Calculated properties

- SrPtAs2O8 (space group C2/m): QSGW theoretical band gap 4.80 eV
- CdHg3STe3 (space group Amm2, No. 38): HISS theoretical band gap 0.49 eV
- KBiSSe (space group R3m, No. 160): GW (G0W0 from r²SCAN) theoretical band gap 2.15 eV
- ScAgGa (space group Cmcm, No. 63): r2SCAN theoretical band gap 0.00 eV